First-principles data

compound  system  method  remark  result
O vacancy in the vicinity of the a-InGaZnO4/a-SiO2 interface (model no. 2)  0.5 Å into the a-SiO2 from interface 2  TASK  one site in one model; includes a wider rearrangement of the stack; the same calculation in HSE06 missed its lab check  ε(+2/0) − E_VBM, a-InGaZnO4 1.59 eV
O vacancy plus added NH near the interface between amorphous Al2O3 and the amorphous InGaZnO4 beneath it  6.4 Å into the a-InGaZnO4 from interface 1  r2SCAN  one site in one model; a metastable level in HSE06; the glass itself may hold the carrier; the passivant doesn't stay bonded at the defect; includes a wider rearrangement of the stack; the same calculation in HSE06 missed its lab check  ε(+4/+3) − E_VBM, a-InGaZnO4 1.08 eV; ε(+3/+2) − E_VBM, a-InGaZnO4 0.97 eV